At the r2SCAN+rVV10 level, trigonal La2Li2Ge2I3 (space group P-3m1) shows a net magnetic moment μ of 0.00 μB/atom. According to r2SCAN+U, Tl2Mn2O7 (space group Fd-3m) has a net magnetic moment μ of 0.55 μB/atom. Experimentally, it has a saturation moment per atom of 0.498 μB (pyrochlore).